First-principles data

When NH2NH adsorbed on Ru(0001) precovered with 1.3 dmbd per nm² (1.59 nm² cell, dmbd: 2,3-dimethylbutadiene) is calculated with optB88-vdW//rev-vdW-DF2 (remark: the same calculation in rev-vdW-DF2 missed its lab check on clean surfaces), the formation energy w.r.t. NH3(g) + H2(g) is 0.38 eV.

When CHC(CH)N on the (111) surface of molybdenum is calculated with r2SCAN+rVV10//rev-vdW-DF2 (remark: the same calculation in rev-vdW-DF2 missed its lab check), the formation energy referenced to gas-phase CH4, NH3 and H2 is 2.55 eV.

When interstitial oxygen in amorphous InGaZnO4 (at a site where it rests at charge 0 as a peroxide ion, with O bonded to In at 2.12 Å, In at 2.16 Å, and O bonded to In at 2.11 Å, Fermi level at the conduction band minimum, against ½O2) is calculated with HISS (remark: a learned potential made the glass; not checked against measurements, and a related check on crystals missed; one site in one model), the ΔE_f (charge 0) is 0.82 eV and the ΔE_f (charge -2) is -2.25 eV.

When IrCp adsorbed on Ir(111) is calculated with RPBE//rev-vdW-DF2 (remark: the same calculation in rev-vdW-DF2 missed its lab check), the reaction energy of formation from solid iridium, gaseous CH4 and gaseous H2 is 6.06 eV.

We ran r2SCAN+rVV10//rev-vdW-DF2 on Al(CH3)3Cl on the (211) surface of rhodium (remark: the same calculation in rev-vdW-DF2 missed its lab check; a pose with a barely broken bond is lower; some starts fell apart, so it may be short-lived; the slab's lower magnetic state isn't used) and found that its E_f (vs. Al(s), CH4(g), HCl(g), H2(g)) is -0.98 eV.

We ran HISS on interstitial H near the interface of amorphous Al2O3 on β-Ga2O3(-201) (1.1 Å into the amorphous Al2O3 from interface 2, bonded to 1 O at charge +1, bonded to 1 Ga at charge -1, Fermi level at the VBM of β-Ga2O3, against H2 molecules) (remark: one site in one model; the H stays a proton, with its electrons on the stack's own atoms; not checked against measurements) and found that its ΔE_f, charge state 0 is 1.91 eV.

We ran r²SCAN on an interstitial N2 molecule in amorphous In-Ga-Zn oxide (In:Ga:Zn = 1:2:1) (mean over sites beside voids, Fermi level at the conduction band minimum, against N2 gas) (remark: a learned potential made the glass; not checked against measurements; without dispersion) and found that its ΔE_f (charge 0) is 0.74 eV.